Calculated properties

| compound | space group | system | method | remark | result |
|---|---|---|---|---|---|
| Ce4N2Se3 | C2/c | (110) surface, 7.8 Å film | SevenNet-0 (machine-learned potential) | - | specific surface energy 0.75 J/m2 |
| intermetallic YCo3Ga2 | P6/mmm | neutral yttrium vacancy (18-fold site), 36-atom cell, μi = μi(pure element) | r2SCAN | doubtful | formation energy 4.00 eV |
| intermetallic RuRhAl12 | Amm2 | neutral boron interstitial, 28-atom cell, μi = μi(pure element) | r2SCAN | - | formation energy 1.27 eV |
| intermetallic AuInBi | P3m1 | - | MACE-MPA-0 (machine-learned potential) | - | volume 27.3 Å³ per atom |
| ordered Hg0.25Zn0.5Cd0.25S | Pm | - | PET-MAD-S 1.6+D3(BJ) (machine-learned potential) | - | K0 66 GPa |
| Hf2TiNbSi8 (hafnium titanium niobium silicide) | C222 | tantalum substituting for hafnium, on 1 of 8 sublattice sites | HSE06 | - | ΔE_sub -0.09 eV |
| Rb2HfF6 (rubidium hafnium fluoride) | P-3m1 | calcium substituting for rubidium, on 1 of 6 sublattice sites | LDA | doubtful: it includes the strain energy of another functional's geometry | ΔE_sub 0.94 eV |
| HfZr6In | P4/mmm | - | r2SCAN | - | lattice parameter a 4.476 Å; lattice constant c 9.127 Å |
| In4PAsSb2 | Amm2 | - | PBEsol+D3 | - | volume 30.5 Å³ per atom |
| YScCu2O4 (yttrium scandium copper oxide) | P-3m1 | (11-20)-oriented surface, 5.0-Å-thick slab | r2SCAN+rVV10 | - | E_vac − E_VBM 3.95 eV |
| Br1 Cs1 O3(11-20) surface | R3m | 16.1-Å-thick slab | LDA | - | calculated smallest direct gap 4.466 eV |
| Zr2TiN (zirconium titanium nitride) | Immm | (010)-oriented surface, 8.1-Å-thick slab | r2SCAN | - | mean nearest-neighbor separation 2.139 Å; distance between the top and bottom atomic planes of the slab 6.450 Å; shortest interatomic distance 1.948 Å |